DFT results

According to r2SCAN+rVV10, the Mössbauer signal from 119Sn nuclei in monoclinic PtSn2Bi2Se2 in C2/m, #12 has a tin isomer shift referenced to SnO2 or CaSnO3 of 2.51 mm/s, a nuclear quadrupole splitting of Sn of 2.03 mm/s, a Vzz(Sn) of -24.0 ×10²¹ V/m² and a quadrupole asymmetry parameter for tin of 0.33. According to DFT (r2SCAN), the 119Sn Mössbauer spectrum of SnF4 in I41/amd has a tin isomer shift referenced to SnO2 or CaSnO3 of -0.32 mm/s, a nuclear quadrupole splitting of Sn of -1.24 mm/s, a Vzz(Sn) of 14.9 ×10²¹ V/m² and a quadrupole asymmetry parameter for tin of 0.00. According to DFT (r2SCAN), the Mössbauer signal from 119Sn nuclei in hexagonal Y3Mg3CuSn2 in P-62m, #189 has a tin isomer shift referenced to SnO2 or CaSnO3 of 1.76 mm/s, a nuclear quadrupole splitting of Sn of 0.73 mm/s, a Vzz(Sn) of -8.81 ×10²¹ V/m² and a quadrupole asymmetry parameter for tin of 0.00. At the DFT (r2SCAN) level, the Mössbauer signal from 119Sn nuclei in monoclinic Ag8Zn2Sn in C2/m, #12 shows a tin isomer shift referenced to SnO2 or CaSnO3 of 2.01 mm/s, a nuclear quadrupole splitting of Sn of -0.71 mm/s, a Vzz(Sn) of 8.60 ×10²¹ V/m² and a quadrupole asymmetry parameter for tin of 0.12. At the DFT (r2SCAN) level, the Mössbauer signal from 119Sn nuclei in tetragonal Ca2Cu4SnSb3 in P-4m2, #115 shows a tin isomer shift referenced to SnO2 or CaSnO3 of 2.24 mm/s, a nuclear quadrupole splitting of Sn of 1.79 mm/s, a Vzz(Sn) of -21.6 ×10²¹ V/m² and a quadrupole asymmetry parameter for tin of 0.00. At the DFT (r2SCAN) level, the Mössbauer signal from 119Sn nuclei in rhombohedral MgSnSe2 in R-3m, #166 shows a tin isomer shift referenced to SnO2 or CaSnO3 of 3.98 mm/s, a nuclear quadrupole splitting of Sn of -0.01 mm/s, a Vzz(Sn) of 0.137 ×10²¹ V/m² and a quadrupole asymmetry parameter for tin of 0.00. At the r2SCAN+rVV10 level, the Mössbauer signal from 119Sn nuclei in triclinic TlInSn2Cl8 in P-1, #2 shows a tin isomer shift referenced to SnO2 or CaSnO3 of 3.97 mm/s, a nuclear quadrupole splitting of Sn of 1.14 mm/s, a Vzz(Sn) of -13.2 ×10²¹ V/m² and a quadrupole asymmetry parameter for tin of 0.53. At the r2SCAN+rVV10 level, the Mössbauer signal from 119Sn nuclei in trigonal K2SnSb2Se6 in P-3, #147 shows a tin isomer shift referenced to SnO2 or CaSnO3 of 1.41 mm/s, a nuclear quadrupole splitting of Sn of 0.09 mm/s, a Vzz(Sn) of -1.06 ×10²¹ V/m² and a quadrupole asymmetry parameter for tin of 0.00.